ZrCuGe in Pnma, r2SCAN structure, axes b < a < c by LAK => ballistic conductance per area (across the (001) plane) 0.311 ×10¹⁵ S/m², ballistic conductance per area (across the (100) plane) 0.455 ×10¹⁵ S/m², ballistic conductance per area (across the (010) plane) 0.337 ×10¹⁵ S/m², ballistic conductance per area (across the (110) plane) 0.361 ×10¹⁵ S/m², ballistic conductance per area (across the (101) plane) 0.421 ×10¹⁵ S/m², ballistic conductance per area (across the (011) plane) 0.334 ×10¹⁵ S/m²
Nb2AlC MAX phase in P63/mmc, No. 194 by TASK (remark: not checked against measurements) => ballistic conductance per area (across the (0001) plane) 0.252 ×10¹⁵ S/m², ballistic conductance per area (across the (10-10) plane) 0.660 ×10¹⁵ S/m², ballistic conductance per area (across the (11-20) plane) 0.671 ×10¹⁵ S/m², ballistic conductance per area (across the (10-11) plane) 0.653 ×10¹⁵ S/m², ballistic conductance per area (mean over all planes) 0.560 ×10¹⁵ S/m²
ScGe in Cmcm, r2SCAN structure, axes c < a < b by HSE => ballistic conductance per area (across the (001) plane) 0.780 ×10¹⁵ S/m², ballistic conductance per area (across the (100) plane) 0.222 ×10¹⁵ S/m², ballistic conductance per area (across the (010) plane) 0.316 ×10¹⁵ S/m², ballistic conductance per area (across the (110) plane) 0.246 ×10¹⁵ S/m², ballistic conductance per area (across the (101) plane) 0.580 ×10¹⁵ S/m², ballistic conductance per area (across the (011) plane) 0.733 ×10¹⁵ S/m²
CaPtIn2 in Cmcm, r2SCAN structure, axes a < c < b by HSE => ballistic conductance per area (across the (111) plane) 0.497 ×10¹⁵ S/m²